{"compound": "Sr2RuNbO6", "space_group": "I4/m", "system": "biaxial ε∥ = -0.75%, (001) plane", "method": "HSE06", "largest spin moment on one atom [μB]": 0.614}